Q: What does r2SCAN+rVV10 give for Pb4Bi3 [P6_3/m]?
A: The net spin moment is 0.00 μB per atom.

Q: What does DFT-r2SCAN give for YMg7 [P-6m2]?
A: The net spin moment is 0.00 μB per atom.

Q: What does r2SCAN+rVV10 give for Au3NbTe4 [P-43m]?
A: The net spin moment is 0.00 μB per atom.

Q: What does DFT-r2SCAN give for LiAlSi3C4 [P63mc]?
A: The net spin moment is 0.00 μB per atom.

Task: estimate the DFT-r2SCAN result for Ba2LaAu2Zn [P4/mmm].
Answer: net spin moment 0.00 μB per atom

Q: What does r2SCAN+U+rVV10 give for CuMg4O5 [P-1]?
A: The net spin moment is 0.00 μB per atom.

Task: estimate the DFT-HSE06 result for Ca3YO4 [I4/mmm].
Answer: net spin moment 0.00 μB per atom

Task: estimate the DFT-PBEsol result for Ca2Ir2In [Immm].
Answer: net spin moment 0.00 μB per atom